We ran DFT-r2SCAN on Cu1 I1 (F-43m, cubic) (sheared along [1-10] on (111), cell otherwise free to relax) and found that its elastic strain energy per atom at a shear strain of 21% is 41.1 meV/atom, its elastic strain energy per atom at a shear strain of 24.5% is 54.7 meV/atom, its elastic strain energy per atom at a shear strain of 28% is 69.7 meV/atom, its elastic strain energy per atom at a shear strain of 31.5% is 85.5 meV/atom, its elastic strain energy per atom at a shear strain of 35% is 102.0 meV/atom and its elastic strain energy per atom at a shear strain of 38.5% is 118.8 meV/atom.

When Hf1 N1 (Fm-3m, cubic) (sheared along [11-2] on (111), cell otherwise free to relax) is calculated with DFT-r2SCAN, the elastic strain energy per atom at a shear strain of 1.4% is 1.4 meV/atom, the elastic strain energy per atom at a shear strain of 3.5% is 8.8 meV/atom, the elastic strain energy per atom at a shear strain of 7% is 34.2 meV/atom, the elastic strain energy per atom at a shear strain of 10.5% is 75.0 meV/atom, the elastic strain energy per atom at a shear strain of 14% is 130.6 meV/atom and the elastic strain energy per atom at a shear strain of 17.5% is 199.0 meV/atom.